DFT results

* monoclinic HfO2 (space group P21/c), tellurium at the oxygen position (TeO), charge -1, spin 1/2, on the O site with 3 Hf at a mean 2.08 Å, about C1 symmetry, nucleus: O with 4 Hf at 2.13 to 2.21 Å, 2.13 Å from the atom with the most spin: PBEsol on HSE06 geometries isotropic hyperfine interaction with the oxygen-17 nucleus 1.55 MHz, anisotropic ¹⁷O hyperfine coupling constant b (A∥ = a + 2b) -2.79 MHz, ¹⁷O quadrupolar coupling constant C_Q -1.00 MHz, net unpaired spin inside the atomic Voronoi polyhedron 0.039 electrons
* monoclinic ZrO2, cobalt at the zirconium position (CoZr), charge -1, spin 2, about C1 symmetry, nucleus: O with 3 Zr at 2.12 to 2.25 Å and 1 Co at 2.30 Å, 2.3 Å from the atom with the most spin: PBEsol on HSE06 geometries isotropic hyperfine interaction with the oxygen-17 nucleus -7.92 MHz, anisotropic ¹⁷O hyperfine coupling constant b (A∥ = a + 2b) -2.84 MHz, ¹⁷O quadrupolar coupling constant C_Q -1.15 MHz, net unpaired spin inside the atomic Voronoi polyhedron 0.066 electrons
* quartz (SiO2) (space group P3221), lithium-aluminum pair (Li_i–Al_Si), charge +1, spin 1/2, about C1 symmetry, nucleus: O with 1 Si at 1.61 Å, 1 Al at 1.73 Å and 1 Li at 1.96 Å, 2.76 Å from the atom with the most spin: PBEsol on HSE06 geometries (remark: HSE06, which gave the structure, may spread the hole too far) isotropic hyperfine interaction with the oxygen-17 nucleus -2.23 MHz, anisotropic ¹⁷O hyperfine coupling constant b (A∥ = a + 2b) -15.2 MHz, ¹⁷O quadrupolar coupling constant C_Q -2.99 MHz, net unpaired spin inside the atomic Voronoi polyhedron 0.095 electrons
* α-Al2O3 (space group R-3c), C on O's site next to La on Al's site, charge +1, spin 1/2, about C1 symmetry, nucleus: O with 4 Al at 1.83 to 1.97 Å, 2.6 Å from the atom with the most spin: r2SCAN on HSE06 geometries (remark: this charge is never the stable one; in a test radical the isotropic part was over 25% off the all-electron value) isotropic hyperfine interaction with the oxygen-17 nucleus -26.7 MHz, anisotropic ¹⁷O hyperfine coupling constant b (A∥ = a + 2b) -7.46 MHz
* rutile TiO2 (space group P42/mnm), tungsten at the titanium position (WTi), charge 0, spin 1, about Cs symmetry, nucleus: O with 2 Ti at 1.96 to 2.02 Å and 1 W at 1.98 Å, 3.47 Å from the atom with the most spin, mean of 2 alike: r2SCAN on HSE06 geometries (remark: in a test radical the isotropic part was over 25% off the all-electron value) isotropic hyperfine interaction with the oxygen-17 nucleus -1.37 MHz, anisotropic ¹⁷O hyperfine coupling constant b (A∥ = a + 2b) -2.72 MHz
* HfZrO4 (space group Pc), gallium-gallium pair (GaHf–GaHf), polar orthorhombic phase, Hf and Zr in alternate (001) planes, charge -1, spin 1/2, about C1 symmetry, nucleus: O with 1 Hf at 2.04 Å, 1 Ga at 2.16 Å, 1 Zr at 2.16 Å and 1 O at 2.27 Å, 2.27 Å from the atom with the most spin: DD-PBE0 on HSE06 geometries (remark: this charge is never the stable one) isotropic hyperfine interaction with the oxygen-17 nucleus -62.7 MHz, anisotropic ¹⁷O hyperfine coupling constant b (A∥ = a + 2b) -44.2 MHz, ¹⁷O quadrupolar coupling constant C_Q -3.56 MHz, net unpaired spin inside the atomic Voronoi polyhedron 0.268 electrons